Computed values

We ran r²SCAN+U on trigonal Ti2MnSr3O9 (space group P-3m1) (at 600 K) and found that its lattice contribution to the thermal conductivity is 4.2 W/m-K, its lattice thermal conductivity κ_pure of isotopically pure material is 4.2 W/m-K, its lattice thermal conductivity at a grain size of 100 nm is 3.9 W/m-K, its phonon thermal diffusivity is 1.3 mm²/s, its ρc_v is 3.34 MJ/(m³ K) and its heat-capacity-weighted anharmonic phonon linewidth as a percentage of frequency is 6.6.